DFT results

Li$_{2}$PtIn (F$\bar{4}$3m) by PBEsol → lattice constant a 6.290 Å, density 8.643 g/cm³, mean distance to the nearest neighbour 2.724 Å
TlZn$_{2}$I$_{5}$ (C2) by HSE06 → density 4.499 g/cm³, mean distance to the nearest neighbour 2.691 Å, lattice constant a 13.17 Å, lattice constant b 6.339 Å, lattice constant c 8.597 Å, β of the conventional cell 93.90 °
W$_{2}$NiC$_{2}$ (P4/mbm) by PBE → largest spin moment on one atom 0.000 μB
Pt$_{3}$SeS$_{3}$Te$_{2}$ (P3m1), P3m1 site ordering, fraction of unlike pairs = 67% by rev-vdW-DF2 → calculated band gap 0.00 eV
KMnCl$_{3}$ (Pm$\bar{3}$m), (111) in-plane biaxial strain of -2% by HISS → magnetic moment 0.00 μB per atom
Pd$_{4}$AuCuSn$_{4}$ (Pm), uniaxially strained by +3.6% along [010], zero transverse strain by HSE06 → density of states within about 0.2 eV of the Fermi level 0.273 states/eV per atom, energy relative to the unstrained cell 11.75 meV/atom, uniaxial stress, positive in tension 5.302 GPa
IrNi5 (P-62m), -0.75% biaxial strain in the (0001) plane by r2SCAN → density of states within about 0.2 eV of the Fermi level 1.193 states/eV per atom, spin polarisation near the Fermi level -72.18 %, largest spin moment on one atom 0.848 μB
NbMn$_{4}$Co (F$\bar{4}$3m) by rev-vdW-DF2 → magnetic moment 0.02 μB per atom